Calculated properties

| Crystal | Symmetry | System | Method | Remark | Result |
|---|---|---|---|---|---|
| Y4N2Br3Cl3 | Cm | - | DFT-r2SCAN | - | E_form -2.34 eV per atom |
| GaRuZn | Cmcm, no. 63 | - | DFT-PBEsol | - | bulk modulus K 162 GPa |
| SrAs2O6 | C2/m, no. 12 | in the unit cell of SrV2O6 | DSH | - | calculated band-gap energy 5.29 eV |
| GaZn2SrSi | I4mm, no. 107 | - | DFT-r2SCAN | without LO-TO splitting | highest phonon wavenumber at q = 0 (without LO–TO splitting) 313 cm^-1 |